DFT results

Gd-doped wurtzite Al0.75Sc0.25N with Gd on 16.7% of cation sites, zero pressure, single Al28Sc12Gd8N48 SQS realization, lowest switching path found with all atoms free to move independently, 48 f.u. | DFT-PBEsol (remark: not checked against measurements) | switching barrier: 45.4 meV per formula unit
amorphous InGaZnO4 (a-InGaZnO4), Ga atom (bonded to 5 O; 3.53 Å from the defect) at an O vacancy holding one H (charge -1; as H on metal; the missing O was bonded to 2 Ga and 1 Zn; nearest metals In at 2.0 Å, In at 2.1 Å, In at 2.4 Å, Ga at 2.8 Å and Ga at 3.5 Å) | DFT-r2SCAN (remark: such values missed their lab check; a learned potential made the glass; it may ionize in a larger cell; metals trap two of the electrons, and in HSE06 such forms are almost never as stable as charge +1) | quadrupole coupling C_Q of ⁷¹Ga: 29.8 MHz | field-gradient asymmetry η: 0.30
clean (110) surface of molybdenum, C atom (bonded to H, N and C, and to 2 Mo of the surface) of intact adsorbed pyridine, at a coverage of 0.89/nm² | RPBE ΔSCF on r2SCAN+rVV10 geometries (remark: not checked against measurements) | core-level C 1s binding-energy shift (relative to C bonded to H, N and C in gaseous pyridine, after adding the adsorbate-free surface's work function): -1.64 eV
SiH4 adsorbed on the clean, buckled-dimer Ge(100)-p(2×2) surface, molecularly adsorbed at 0.78 per nm² | RPA@PBEsol//r2SCAN+rVV10 (remark: not checked against measurements) | adsorption energy (negative if bound): -0.21 eV
gas-phase reaction ZnH(OiPr) → ZnH(OH) + propene | PBE0-D3(BJ) | magnitude of the transition state's imaginary frequency: 1818 cm-1 | C-H distance in the transition state (breaking bond): 1.439 Å | O-C distance in the transition state (breaking bond): 1.815 Å | O-H distance in the transition state (forming bond): 1.206 Å
H:Si0.5Ge0.5(100)-(2×1) with both atoms of every dimer singly H-terminated, Al atom (in C5H13AlO; bonded to O and 2 C, and to Ge of the surface) of reacted AlMe2(OiPr) (inserted into a surface Ge-Si bond), at a coverage of 0.82/nm² | HSE06 ΔSCF on r2SCAN+rVV10 geometries (remark: not checked against measurements; one random arrangement of the alloy; other products may be lower) | core-level Al 2p3/2 binding-energy shift (relative to Al bonded to O and 2 C in gaseous AlMe2(OiPr)): -1.99 eV
α-GeTe, Te-site O (OTe) | r2SCAN+rVV10 with HSE06 band edges (remark: a lower state may be missing; a further charge may be stable; this method missed its lab check) | lowest stable charge: -2 e
single Mo adatom on one layer of pseudomorphic Ag on Ru(0001) | RPBE (remark: not checked against measurements; the added element's arrangement is assumed) | hopping diffusion barrier in the easiest direction: 0.010 eV
O vacancy with added F near the amorphous SiO2/amorphous InGaZnO4 interface (model 2), depth in a-InGaZnO4 = 1.2 Å, relative to interface 1 | DFT-HSE06 (remark: one site in one model; the defect moves or rebonds away from this site; a nearby site is lower; a lower structure may be missing; not checked against measurements) | binding energy (positive if bound) relative to a free F atom (Fermi level at the VBM of amorphous InGaZnO4): 2.25 eV | binding energy (positive if bound) relative to a free F atom (Fermi level at mid-gap of amorphous InGaZnO4): 3.56 eV | binding energy (positive if bound) relative to a free F atom (Fermi level at the CBM of amorphous InGaZnO4): 4.87 eV
amorphous multicomponent oxide with In, Ga and Zn cations in a mole ratio of 10:1:1, O atom (bonded to 3 In; 3.13 Å from the defect) at an O vacancy holding one H (charge +1; as H on metal; the missing O was bonded to 4 In; nearest metals In at 2.2 Å, In at 2.2 Å, In at 2.3 Å, In at 2.3 Å and In at 3.4 Å) | HSE06 on r2SCAN geometries (remark: such values missed their lab check; a learned potential made the glass) | quadrupole coupling C_Q of ¹⁷O: 2.77 MHz
zinc blende Ga0.75Sc0.25N with Y on 4.17% of the cation sites, stress-free, one quasi-random Ga34Sc12Y2N48 cell | DFT (LDA) (remark: not checked against measurements) | energy relative to the wurtzite phase: 59.4 meV per formula unit
amorphous In-Ga-O with In:Ga = 3:1, O atom (bonded to 3 In and 1 Ga; 2.73 Å from the defect) at an O vacancy (charge 0; the missing O was bonded to 2 In and 2 Ga; nearest metals Ga at 1.8 Å, In at 1.9 Å, Ga at 2.2 Å, In at 2.7 Å and Ga at 3.3 Å) | DFT-r2SCAN (remark: such values missed their lab check; a learned potential made the glass; it may ionize in a larger cell) | quadrupole coupling C_Q of ¹⁷O: -1.98 MHz | field-gradient asymmetry η: 0.76